Simulation summary

With r2SCAN+rVV10, we obtain for a Si atom (in a molecule with no bond to the surface; bonded to 3 O and C) of intact adsorbed (3-aminopropyl)triethoxysilane on TMS-functionalized α-cristobalite SiO2(101) with 2.4 O-TMS and 2.4 OH per nm² (adsorbed at a surface density of 0.61 × 10¹⁴ per cm²) (remark: one of several forms of this termination) a shortest bond length Si-O of 1.63 Å, a longest bond length Si-O of 1.64 Å, a bond length Si-C of 1.86 Å and a height above the adsorbate-free surface's top heavy atom of 1.4 Å.